DFT results

1. 0.781 at.% Al-substituted Ge (Fd-3m, impurity density 3.4×10²⁰ cm⁻³), periodic charge-neutral doping, pristine r2SCAN lattice constants, SOC not included, using the L-valley conduction band edge: TASK on r2SCAN geometries (remark: the same calculation in HSE06 missed its lab check; the band edge that is followed isn't the host's outermost in this method) calculated change in the band gap (undoped host with as many holes in jellium) 0.004 eV
2. H/Si(001)-(2×1) (fully covered apart from the reacting sites), gain peak (mostly the antisymmetric stretch of H bonded to Ge and Si) in the infrared difference spectrum (after less before, reacting groups only, field normal to the surface, 20 cm-1 line width) of the step Cl* + H* → HCl(g) (with both atoms from the first of two neighbouring top atoms that aren't dimerised (SiH-Cl and GeH-H); each site atom also has an outer H), supercell cross-section 2.4 nm²: r2SCAN+rVV10 (remark: not checked against measurements; this method's intensities are noisy on Si and Ge, and weak ones by twofold or more; the product may have lower forms) infrared intensity gained (per cell, as that of one line of the same height) 7.4 km/mol